Formula; Case; Method; Remark; out-of-plane IR intensity per cell [km/mol]
SiO₂(101) (α-cristobalite, 4.9 single silanols/nm²); band of the O-H stretch of weakly hydrogen-bonded OH bonded to Si (one mode per cell) at the reacting site after the step O-HfCl3* + H2S → O-HfCl2(SH)* + HCl (earlier: HfCl4 binds at O-H and loses Cl as HCl), 1.6 nm² surface cell; PBEsol; "not checked against measurements; the product may have lower forms"; 260
H-covered Si(110); band of the Ge-H stretch of GeH bonded to three Si (one mode per cell) at the reacting site before the step H* + H* → H2(g) (at two bonded surface atoms (Si-H and Ge-H)), 1.3 nm² cell; PBEsol; not checked against measurements; 12